Computed values

Crystal & Symmetry & Functional & Result \\
\hline
CuMn2Ge2O6(OH)4 & P21/c & r2SCAN meta-GGA & E(lowest non-FM order) − E(FM) -12 meV per magnetic atom \\
NiBeP & F$\bar{4}$3m, #216 & r2SCAN meta-GGA & elastic shear modulus 21 GPa; Young modulus 61 GPa \\
PdPtS2 & Pmna & r2SCAN meta-GGA & density ρ 8.09 g/cc; decomposition energy ΔE$_d$ (compound minus competing phases) 2 meV/atom; cohesive energy 4.43 eV atom⁻¹ \\
Fr$_3$CoO$_3$(O$_2$) & Ima2, #46 & r2SCAN+U & density ρ 5.31 g/cc \\